Crystal & Symmetry & Theory & Theoretical lowest direct band-gap energy E$_{dir}$ [eV] \\
\hline
Sc4Al3N7 & R3m & DFT (r2SCAN) & 1.794 \\